First-principles data

Formula, Symmetry, Method, D(E_F) [per eV per atom]
ZrAuZn4, P6/mmm, r²SCAN, 0.39
monoclinic Rb2Mn2US6, #12, r²SCAN+rVV10, 0.15